r2SCAN meta-GGA run on monoclinic molybdenum diarsenide (MoAs₂) (space group C2/m), under biaxial strain of -1.6% in the (001) plane (remark: without LO-TO splitting) finished: top optical phonon = 318 cm⁻¹
SCAN run on hexagonal SeTi₂ (space group P6₃/mmc) finished: density of states within about 0.2 eV of the Fermi level = 0.653 states/eV per atom